DFT results

formula, case, method, remark, result
outward diffusive transport of O at the mixed Si–Ti termination of Ti5Si3(0001), "2.1 O/nm², most stable site at 2.15–4.3 Å depth → most stable site at depth ≤ 2.15 Å", r2SCAN+rVV10 + harmonic transition-state theory on rescaled rev-vdW-DF2 geometries and vibrations, not checked against measurements; the slab may have a lower magnetic state, log10 k (k in s⁻¹) at 200 °C -17.5; log10 k (k in s⁻¹) at 300 °C -12.2; log10 k (k in s⁻¹) at 400 °C -8.5
inward diffusion of H at the Ru(10-11) surface, "the most weakly bound atom of an adsorbed layer of 10.6 H atoms/nm² (7 per cell), with the others left on the surface, from its most stable site on the surface to that up to 2.15 Å deep, no tunneling", r2SCAN+rVV10 + harmonic transition-state theory on rescaled rev-vdW-DF2 geometries and vibrations, not checked against measurements; the saddle leads to a state with another adatom moved, log10 k (k in s⁻¹) at 200 °C -1.9; log10 k (k in s⁻¹) at 300 °C 0.7; log10 k (k in s⁻¹) at 400 °C 2.6
amorphous InGaZnO4 network, "reaction Zn-O + H2 → Zn-H + H-O of one molecule with one Zn-O bond, at one 1.99 Å bond picked for a low product, with the attacked Zn bonded to 4 O, and the leaving O to 1 Ga, 1 Zn and 1 In at angles of 100° and 116° to the bond", transition-state theory on r2SCAN+rVV10, not checked against measurements; a learned potential made the glass; other bonds change too; may be several orders of magnitude too high; the search is unsure in glasses with a metal; reducing the cations instead may be far more favourable; no tunnelling or back reaction, "log10 rate coefficient (s⁻¹, molecule already at the bond, 25 °C) 5.7"
"a-SiO2 (normal density, bond-switching model)", "reaction Si-O + HCl → Si-Cl + H-O of one molecule with one Si-O bond, local geometry of one site selected for a low transition state: Si–O 1.64 Å, Si–O–Si 113°, 4 O nearest neighbours at the attacked Si, 2 Si at the leaving O", transition-state theory on r2SCAN+rVV10, "not checked against measurements; the glass is a bond-switching model; may be several orders of magnitude too high; rough, as the saddle's unstable mode wasn't resolved; no tunnelling or back reaction", "log10 rate coefficient (s⁻¹, molecule already at the bond, 25 °C) -5.2; log10 of the reaction rate per bond in s⁻¹ at 25 °C, in equilibrium with the gas at 1 bar -7.4"
silicon-rich amorphous SiN:H network in which H makes up 13% of the atoms (Si52N56H16 cell), "reaction Si-H + NH3 → Si-NH2 + H2 of one molecule with one Si-H bond, at one 1.49 Å Si–H bond selected for a low transition-state energy, attacked Si coordinated by 2 H and 2 N, leaving H by 1 Si", transition-state theory on r2SCAN+rVV10, not checked against measurements; the glass is a bond-switching model; other bonds change too; may be several orders of magnitude too high; no tunnelling or back reaction, "log10 rate coefficient (s⁻¹, molecule already at the bond, 25 °C) -3.1; log10 of the reaction rate per bond in s⁻¹ at 25 °C, in equilibrium with the gas at 1 bar -7.4"
P diffusion into the stepped Ir(211) surface, "1.4 P atoms per nm², from the lowest-energy adsorption site to the lowest-energy subsurface site at depth ≤ 2.15 Å", r2SCAN+rVV10 + harmonic transition-state theory on rescaled rev-vdW-DF2 geometries and vibrations, not checked against measurements; the saddle leads to a state with a displaced host atom, log10 k (k in s⁻¹) at 200 °C -18.0; log10 k (k in s⁻¹) at 300 °C -12.6; log10 k (k in s⁻¹) at 400 °C -8.9
H diffusion into the stepped Rh(211) surface, "H adlayer of 9.9 atoms nm⁻² (7 per cell), least tightly bound atom moving from its most stable site on the surface into the most stable site in the top 2.15 Å, others staying on the surface, no tunneling", RPBE + harmonic transition-state theory on rescaled rev-vdW-DF2 geometries and vibrations, not checked against measurements; the saddle leads to a state with another adatom moved, log10 k (k in s⁻¹) at 200 °C 5.1; log10 k (k in s⁻¹) at 300 °C 6.5; log10 k (k in s⁻¹) at 400 °C 7.5
P penetration into W(110), "1.8 P atoms/nm² coverage, out of the favoured surface site into the favoured site 2.15 to 4.3 Å below the surface", BEEF-vdW + harmonic transition-state theory on rescaled rev-vdW-DF2 geometries and vibrations, not checked against measurements; the saddle leads to a state with a displaced host atom, log10 k (k in s⁻¹) at 200 °C -78.2; log10 k (k in s⁻¹) at 300 °C -62.4; log10 k (k in s⁻¹) at 400 °C -51.4
N migration toward the surface in a ferromagnetic Co(0001) slab, "adsorbed nitrogen at 4.2 atoms per nm² (2 per cell), only the most loosely bound atom below the surface, moving from its most favorable site between 2.15 and 4.3 Å deep to the most favorable one at most 2.15 Å deep", BEEF-vdW + harmonic transition-state theory on rescaled rev-vdW-DF2 geometries and vibrations, not checked against measurements, log10 k (k in s⁻¹) at 200 °C -1.5; log10 k (k in s⁻¹) at 300 °C 1.0; log10 k (k in s⁻¹) at 400 °C 2.8
inward diffusion of S at the Si-terminated TaSi2(10-12) surface, "1.0 S atoms/nm², from its most stable site on the surface to that up to 2.15 Å deep", r2SCAN+rVV10 + harmonic transition-state theory on rescaled rev-vdW-DF2 geometries and vibrations, not checked against measurements; a lower route may have been missed, log10 k (k in s⁻¹) at 200 °C -55.9; log10 k (k in s⁻¹) at 300 °C -43.9; log10 k (k in s⁻¹) at 400 °C -35.5
amorphous Si4O5N2 network, "reaction Si-O + HCl → Si-Cl + H-O of one molecule with one Si-O bond, single site chosen for a low-energy transition state: bond length 1.63 Å, Si under attack with 3 O and 1 N neighbors, departing O with 2 Si neighbors and a bond angle of 131°", transition-state theory on r2SCAN+rVV10, "not checked against measurements; a learned potential made the glass; may be several orders of magnitude too high; rough, as the saddle's unstable mode wasn't resolved; the attacked bond doesn't fully break; no tunnelling or back reaction", "log10 rate coefficient (s⁻¹, molecule already at the bond, 25 °C) -4.2; log10 of the reaction rate per bond in s⁻¹ at 25 °C, in equilibrium with the gas at 1 bar -4.4"
amorphous WO3 network, "reaction W-O + HF → W-F + H-O of one molecule with one W-O bond, attack on W bonded to 6 O, cleaving one typical 1.94 Å bond to O that bridges 2 W at 121°", transition-state theory on r2SCAN+rVV10, "not checked against measurements; a learned potential made the glass; its cells are open ones, with large voids; the search is unsure in glasses with a metal; the attacked bond doesn't fully break; no tunnelling or back reaction", "log10 rate coefficient (s⁻¹, molecule already at the bond, 400 °C) 4.8; log10 of the reaction rate per bond in s⁻¹ at 400 °C, in equilibrium with the gas at 1 bar 0.8; log10 rate coefficient (s⁻¹, molecule already at the bond, 900 °C) 7.6; log10 of the reaction rate per bond in s⁻¹ at 900 °C, in equilibrium with the gas at 1 bar 2.8"
amorphous sp²-BN, "reaction B-N + H2S → B-SH + H-N of one molecule with one B-N bond, for one 1.41 Å B–N bond chosen for its low-energy transition state, attacked B coordinated by 3 N, leaving N by 3 B, B–N–B angles 112° and 123° to that bond", transition-state theory on r2SCAN+rVV10, "not checked against measurements; the glass is a bond-switching model; other bonds change too; may be several orders of magnitude too high; the highest of 2 saddles; rough, as the saddle's unstable mode wasn't resolved; the attacked bond doesn't fully break; no tunnelling or back reaction", "log10 rate coefficient (s⁻¹, molecule already at the bond, 25 °C) -3.0; log10 of the reaction rate per bond in s⁻¹ at 25 °C, in equilibrium with the gas at 1 bar -3.2"
O out-diffusion at the Si-terminated C49-TiSi2(021) surface, "axes a < c < b, the most weakly bound atom of an adsorbed layer of 4.9 O atoms/nm² (4 per cell), with the others left on the surface, from its most stable site 2.37 to 4.73 Å deep to that up to 2.37 Å deep", r2SCAN+rVV10 + harmonic transition-state theory on rescaled rev-vdW-DF2 geometries and vibrations, not checked against measurements; the real surface would probably be partly covered by its own adatoms, log10 k (k in s⁻¹) at 200 °C 6.3; log10 k (k in s⁻¹) at 300 °C 7.5; log10 k (k in s⁻¹) at 400 °C 8.3
amorphous Zn2SiO4, "reaction Zn-O + H2 → Zn-H + H-O of one molecule with one Zn-O bond, at one 2.07 Å bond picked as typical, with the attacked Zn bonded to 5 O, and the leaving O to 1 Si and 3 Zn at angles of 96°, 117° and 121° to the bond", transition-state theory on r2SCAN+rVV10, not checked against measurements; a learned potential made the glass; may be several orders of magnitude too high; the search is unsure in glasses with a metal; reducing the cations instead may be far more favourable; a higher saddle may lie on the way; no tunnelling or back reaction, "log10 rate coefficient (s⁻¹, molecule already at the bond, 25 °C) -5.1; log10 of the reaction rate per bond in s⁻¹ at 25 °C, in equilibrium with the gas at 1 bar -26.6"
O out-diffusion at Si-terminated IrSi(011), "lattice axes b < a < c, O coverage 10.2 nm⁻² (8 atoms per cell), most weakly bound adatom moved from its most stable site up to 2.15 Å deep to its most stable surface site, other adatoms remaining on the surface", BEEF-vdW + harmonic transition-state theory on rescaled rev-vdW-DF2 geometries and vibrations, "not checked against measurements; the layer reconstructs the surface, and other reconstructions may be lower; a whole plane shifted sideways, so it may depend on the slab's size; the highest saddle may be that of a move along the surface; the saddle leads to a state with a displaced host atom", log10 k (k in s⁻¹) at 200 °C -3.4; log10 k (k in s⁻¹) at 300 °C -0.5; log10 k (k in s⁻¹) at 400 °C 1.5
amorphous SiBCN with 8% H (modelled as Si28B24N54C8H10), "reaction B-N + CH3OH → B-OCH3 + H-N of one molecule with one B-N bond, at one 1.43 Å bond picked as typical, with the attacked B bonded to 2 N and 1 C, and the leaving N to 2 B and 1 Si at angles of 107° and 120° to the bond", transition-state theory on r2SCAN+rVV10, not checked against measurements; the glass is a bond-switching model; other bonds change too; this glass's gap and easiest reactions may be those of defects; may be several orders of magnitude too high; the highest of 2 saddles; the H passes by way of another atom; the attacked bond doesn't fully break; no tunnelling or back reaction, "log10 rate coefficient (s⁻¹, molecule already at the bond, 25 °C) -18.6; log10 of the reaction rate per bond in s⁻¹ at 25 °C, in equilibrium with the gas at 1 bar -18.6"
phosphosilicate glass with one P to eight Si (modelled as Si32P4O74), "reaction P=O + H2 → P(H)-OH of one molecule with one P=O bond, at one 1.45 Å bond picked as typical, with the attacked P bonded to O at 1.45, O at 1.55, O at 1.58 and O at 1.58 Å, and the double bond's O to 1 P", transition-state theory on r2SCAN+rVV10, not checked against measurements; the glass is a bond-switching model; may be several orders of magnitude too high; no tunnelling or back reaction, "log10 rate coefficient (s⁻¹, molecule already at the bond, 25 °C) -28.3; log10 of the reaction rate per bond in s⁻¹ at 25 °C, in equilibrium with the gas at 1 bar -31.2"
H penetration into Mo(110), "H adlayer of 10.7 atoms nm⁻² (6 per cell), least tightly bound atom moving from its most stable site on the surface into the most stable site in the top 2.15 Å, others staying on the surface, no tunneling", BEEF-vdW + harmonic transition-state theory on rescaled rev-vdW-DF2 geometries and vibrations, "not checked against measurements; rough, as the saddle is mainly a motion of other atoms; the saddle leads to a state with another adatom moved", log10 k (k in s⁻¹) at 200 °C 0.9; log10 k (k in s⁻¹) at 300 °C 3.0; log10 k (k in s⁻¹) at 400 °C 4.5
hydrogen diffusion from below toward the Pd(111) surface, "adsorbed hydrogen at 10.1 atoms/nm² (6 per cell), the least strongly bound atom going from its preferred site ≤2.15 Å deep to its preferred surface site, co-adsorbates left on the surface, classical hopping without tunneling", r2SCAN+rVV10 + harmonic transition-state theory on rescaled rev-vdW-DF2 geometries and vibrations, not checked against measurements, log10 k (k in s⁻¹) at 200 °C 11.7; log10 k (k in s⁻¹) at 300 °C 11.8; log10 k (k in s⁻¹) at 400 °C 12.0
inward N diffusion step at the CoSi(100) surface terminated by Co and Si, "1.3 N atoms per nm², from the lowest-energy adsorption site to the lowest-energy subsurface site at depth ≤ 2.15 Å", BEEF-vdW + harmonic transition-state theory on rescaled rev-vdW-DF2 geometries and vibrations, not checked against measurements, log10 k (k in s⁻¹) at 200 °C -11.7; log10 k (k in s⁻¹) at 300 °C -7.4; log10 k (k in s⁻¹) at 400 °C -4.4
amorphous MgSiO3 network, "reaction Mg-O + NH3 → Mg-NH2 + H-O of one molecule with one Mg-O bond, one 1.97 Å bond, chosen for its low-lying saddle point, between the attacked Mg (bonded to 4 O) and the leaving O (bonded to 1 Si and 2 Mg, at 91° and 141° to the bond)", transition-state theory on r2SCAN+rVV10, not checked against measurements; a learned potential made the glass; other bonds change too; may be several orders of magnitude too high; the search is unsure in glasses with a metal; the attacked bond doesn't fully break; no tunnelling or back reaction, "log10 rate coefficient (s⁻¹, molecule already at the bond, 25 °C) -11.8; log10 of the reaction rate per bond in s⁻¹ at 25 °C, in equilibrium with the gas at 1 bar -11.8"
penetration of atomic boron into the aluminum-terminated (110) surface of Al3Ti, "1.4 B/nm², most stable site at depth ≤ 2.15 Å → most stable site at 2.15–5 Å depth", RPBE + harmonic transition-state theory on rescaled rev-vdW-DF2 geometries and vibrations, not checked against measurements, log10 k (k in s⁻¹) at 200 °C -1.8; log10 k (k in s⁻¹) at 300 °C 0.8; log10 k (k in s⁻¹) at 400 °C 2.7
amorphous Si44O66 cell representing SiOₓ at x = 1.5, "reaction Si-O + HCl → Si-Cl + H-O of one molecule with one Si-O bond, single site chosen for a low-energy product: bond length 1.63 Å, Si under attack with 4 O neighbors, departing O with 2 Si neighbors and a bond angle of 153°", transition-state theory on r2SCAN+rVV10, not checked against measurements; the glass is a bond-switching model; may be several orders of magnitude too high; no tunnelling or back reaction, "log10 rate coefficient (s⁻¹, molecule already at the bond, 25 °C) -8.5; log10 of the reaction rate per bond in s⁻¹ at 25 °C, in equilibrium with the gas at 1 bar -15.1"
amorphous AlN network, "reaction Al-N + H2S → Al-SH + H-N of one molecule with one Al-N bond, one scissile bond of 1.84 Å picked for a low-energy TS, attacked Al centre bearing 4 N, departing N bearing 4 Al at 87°, 119° and 125° to the scissile bond", transition-state theory on r2SCAN+rVV10, not checked against measurements; a learned potential made the glass; other bonds change too; the search is unsure in glasses with a metal; the attacked bond doesn't fully break; no tunnelling or back reaction, "log10 rate coefficient (s⁻¹, molecule already at the bond, 400 °C) 8.5; log10 of the reaction rate per bond in s⁻¹ at 400 °C, in equilibrium with the gas at 1 bar -11.2; log10 rate coefficient (s⁻¹, molecule already at the bond, 900 °C) 10.5; log10 of the reaction rate per bond in s⁻¹ at 900 °C, in equilibrium with the gas at 1 bar -4.6"
CH2-bridged OSG (SiCOH) with CH2 at 25% of the bridging sites (modeled as Si32C16O48H32), "reaction Si-O + CH3OH → Si-OCH3 + H-O of one molecule with one Si-O bond, single site chosen for a low-energy transition state: bond length 1.64 Å, Si under attack with 3 O and 1 C neighbors, departing O with 2 Si neighbors and a bond angle of 131°", transition-state theory on r2SCAN+rVV10, "not checked against measurements; the glass is a bond-switching model; may be several orders of magnitude too high; the highest of 2 saddles; rough, as the saddle's unstable mode wasn't resolved; no tunnelling or back reaction", "log10 rate coefficient (s⁻¹, molecule already at the bond, 25 °C) -12.1; log10 of the reaction rate per bond in s⁻¹ at 25 °C, in equilibrium with the gas at 1 bar -12.1"
inward B diffusion step at the NiSi(010) surface terminated by Ni and Si, "axes b < a < c, 1.7 B atoms/nm², from its most stable site on the surface to that up to 2.15 Å deep", r2SCAN+rVV10 + harmonic transition-state theory on rescaled rev-vdW-DF2 geometries and vibrations, not checked against measurements, log10 k (k in s⁻¹) at 200 °C -1.2; log10 k (k in s⁻¹) at 300 °C 1.3; log10 k (k in s⁻¹) at 400 °C 3.0
"outward B diffusion at the RhSi(011) surface (MnP structure, Si termination)", "axis convention b < a < c, θ(B) = 1.3 nm⁻², hop from the preferred site 0–2.15 Å deep to the preferred adsorption site", rev-vdW-DF2 + harmonic transition-state theory, "not checked against measurements; metastable, as a structure with a displaced host atom lies lower", log10 k (k in s⁻¹) at 200 °C 5.4; log10 k (k in s⁻¹) at 300 °C 6.7; log10 k (k in s⁻¹) at 400 °C 7.6
inward H diffusion step at the TiSi(210) surface terminated by Si and Ti, "axes b < c < a, 1.0 H atoms/nm², from its most stable site up to 2.15 Å deep to that 2.15 to 4.3 Å deep, no tunneling", BEEF-vdW + harmonic transition-state theory on rescaled rev-vdW-DF2 geometries and vibrations, not checked against measurements, log10 k (k in s⁻¹) at 200 °C 3.6; log10 k (k in s⁻¹) at 300 °C 5.3; log10 k (k in s⁻¹) at 400 °C 6.5
oxygen diffusion from below toward the Ti(0001) surface, "oxygen at 1.9 atoms/nm², resurfacing from the most favorable site at most 2.15 Å deep to the most favorable surface site", RPBE + harmonic transition-state theory on rescaled rev-vdW-DF2 geometries and vibrations, "the same calculation in rev-vdW-DF2 missed its lab check; magnetic, but relaxed without spin", log10 k (k in s⁻¹) at 200 °C 5.2; log10 k (k in s⁻¹) at 300 °C 6.6; log10 k (k in s⁻¹) at 400 °C 7.6
amorphous TiO2, "reaction Ti-O + CH3OH → Ti-OCH3 + H-O of one molecule with one Ti-O bond, at one 1.95 Å bond picked as typical, with the attacked Ti bonded to 6 O, and the leaving O to 3 Ti at angles of 107° and 135° to the bond", transition-state theory on r2SCAN+rVV10, "not checked against measurements; a learned potential made the glass; other bonds change too; the search is unsure in glasses with a metal; includes the molecule's move from another atom, where it may react more easily; rough, as the saddle's unstable mode wasn't resolved; the attacked bond doesn't fully break; a higher saddle may lie on the way; no tunnelling or back reaction", "log10 rate coefficient (s⁻¹, molecule already at the bond, 400 °C) 6.0; log10 rate coefficient (s⁻¹, molecule already at the bond, 900 °C) 8.9"
silicon diffusion from below toward the Pt(111) surface, "silicon at 2.1 atoms/nm², resurfacing from the most favorable site at most 2.15 Å deep to the most favorable surface site", r2SCAN+rVV10 + harmonic transition-state theory on rescaled rev-vdW-DF2 geometries and vibrations, "not checked against measurements; metastable, as a structure with a displaced host atom lies lower; a lower route may have been missed; a lower minimum on the inner side makes the barrier from there higher; the saddle leads to a state with a displaced host atom", log10 k (k in s⁻¹) at 200 °C 7.4; log10 k (k in s⁻¹) at 300 °C 8.4; log10 k (k in s⁻¹) at 400 °C 9.1